gaseous NbF5(NHMe2)⁻, doublet, anion of: (dimethylamine)pentafluoroniobium by ωB97X-D3(BJ) => shortest Nb-F distance (center to ligand) 1.925 Å, longest Nb-F distance (center to ligand) 2.002 Å, Nb-N distance 2.363 Å, smallest F-Nb-F angle 89 degrees, largest F-Nb-F angle 176 degrees, smallest F-Nb-N angle 77 degrees